Simulation summary

According to MACE-MPA-0+D3(BJ) (machine-learned potential), InGaAl₈As₈Sb₂ (space group Pm) has a ΔE_f of -0.3 eV/atom. At the PET-OMAD-S (machine-learned potential) level, Ga₂Al₃As₃Sb₂ (space group Imm2) shows a ΔE_f of -0.2 eV/atom. At the PET-MAD-S 1.6 (machine-learned potential) level, RbK3Cl8 (space group P1) shows a ΔE_f of -1.5 eV/atom. According to hybrid DFT (HSE06), Nb3WMo6 (space group P21/m) (remark: doubtful: it includes the strain energy of another functional's geometry) has a ΔE_f of -0.1 eV/atom. At the DFT (r2SCAN) level, TaW₃Si₈ (space group C2/m) shows a ΔE_f of -0.3 eV/atom. At the DFT (r2SCAN) level, Sr₂CdGe₂OS₆ (space group P-42₁m) shows a ΔE_f of -1.4 eV/atom. According to DFT (LDA), a 2D form of VTeSe₄ (space group C2/m) (1 layer) (remark: doubtful: it includes the strain energy of another functional's geometry) has a ΔE_f of -0.2 eV/atom. As measured, SiSe2 (phase not stated) has a formation enthalpy of -177.6 kJ/mol (single crystal, 298.15 K, fluorine combustion calorimetry). According to HSE06+D3(BJ), SiSe₂ (space group P2₁/c) has a ΔE_f of -0.5 eV/atom. According to DFT (r2SCAN), Sc₉ZrIn₂ (space group P4/mmm) has a ΔE_f of -0.2 eV/atom. According to PET-OMAD-S (machine-learned potential), CsCdAs (space group P4/nmm) has a ΔE_f of -0.4 eV/atom. In the lab, ZnP2 (phase not stated) shows a formation enthalpy of -24.3 kcal/mol (298 K). At the rMS-RPBEl level, beta-ZnP₂ (remark: doubtful: it includes the strain energy of another functional's geometry) shows a ΔE_f of -0.2 eV/atom. According to DFT-PBEsol, MgCd3Te4 (space group Pm-3m) has a ΔE_f of -0.4 eV/atom. According to rVV10, Pd₂TeSeO₆ (space group Cm) has a ΔE_f of -0.8 eV/atom. At the DFT (r2SCAN) level, FePt₄Pd₄ (space group I4/mmm) shows a ΔE_f of -0.2 eV/atom. At the rev-vdW-DF2 level, ZrSe₂ (space group P-6m2) shows a ΔE_f of -1.3 eV/atom. At the PET-OMat-S (machine-learned potential) level, VRu₃Ge₂ (space group P4/mmm) shows a ΔE_f of -0.2 eV/atom.